Simulation summary

Calculations on phosphorus in-diffusion at Ru(10-10) (1.4 P atoms/nm², from the most stable surface site to the most stable site 2.15–4.3 Å below the surface) with rev-vdW-DF2 (remark: not checked against measurements; the saddle leads to a state with a displaced host atom) yield an overall activation barrier E_a (not ZPE-corrected) of 5.61 eV, a ΔZPE‡ of 0.01 eV and a pre-exponential factor at 300 °C of 2.2e+12 s⁻¹. With rev-vdW-DF2, we obtain for O migration toward the surface in the Mo/Si-terminated tetragonal MoSi2(110) slab (θ_O = 1.9 nm⁻², IS: lowest subsurface minimum at depth ≤ 2.15 Å, FS: lowest on-surface minimum) (remark: not checked against measurements; a host atom moved far off its site) an overall activation barrier E_a (not ZPE-corrected) of 0.00 eV, a ΔZPE‡ of -0.02 eV and a pre-exponential factor at 300 °C of 5.9e+12 s⁻¹.